| Formula | Symmetry | Method | Calculated widest band gap in the vicinity of the Fermi level [eV] | Calculated HOMO-LUMO energy gap ΔE_HL [eV] |
|---|---|---|---|---|
| Br2I4PtRb2 | No. 139 | r²SCAN+D3(BJ) | 0.508 | 0.508 |